Task: estimate the DFT-r2SCAN result for tetragonal Ca$_2$Ni$_6$As$_5$ (I4/mmm).
Answer: absorption cross section per unit volume of a small sphere in water from 400 to 700 nm 23 μm²/μm³ and absorption cross section per unit volume of a small sphere in water from 700 to 1350 nm 7.8 μm²/μm³

Q: What does r2SCAN shifted to the HSE06 gap give for monoclinic Eu$_2$Mg(BO$_3$)$_2$ (C2/m)?
A: The long-wavelength limit of the optical refractive index n$_∞$ is 1.88, the high-frequency dielectric constant is 3.52, the refractive index at 589 nm is 1.95, the long-wavelength birefringence is 0.109, the double refraction for 589 nm light is 0.136 and the E$_{onset}$ (direct absorption, α = 1/μm) is 2.81 eV.

Q: What does DFT-r2SCAN give for hexagonal Sr$_2$PtAuP$_2$ (P$\bar{6}$m2)?
A: The Pt 5d PDOS per atom integrated over occupied states is 9.2, the occupied Pt 5d band center relative to the Fermi level is -3.18 eV, the Au 5d PDOS per atom integrated over occupied states is 9.7, the occupied Au 5d band center relative to the Fermi level is -5.20 eV, the P 3p PDOS per atom integrated over occupied states is 4.3 and the occupied P 3p band center relative to the Fermi level is -3.14 eV.

Q: What does r2SCAN+rVV10 give for monoclinic Hg$_3$PaSe$_2$F$_6$ (C2/m)?
A: The electric field gradient (EFG) V$_{zz}$ at selenium nuclei is -21.2 ×10²¹ V/m² and the selenium electric field gradient (EFG) asymmetry parameter is 0.55.